With GGA-PBE, we obtain for a freestanding sheet of MnGa2S4 a lattice parameter a of 3.732 Å and a separation of the outermost nuclei along the surface normal of 9.200 Å.
Calculations on Ca8Bi3SbO2 (Amm2) with DFT-LDA yield a reciprocal of the direction-averaged inverse hole effective mass of 0.194 m₀ and a ΔH_mix relative to Ca4Sb2O (I4/mmm) and Ca4Bi2O (I4/mmm) of 0.509 meV per atom.
With GGA-PBE, we obtain for PtAl (P4/mmm) a volume per atom of 14.8 A^3/atom.
Calculations on HfZr2Ni3Al3 (Amm2) with SevenNet-l3i5 (machine-learned potential) (remark: without LO-TO splitting) yield a highest Γ-point phonon frequency of 335 cm-1.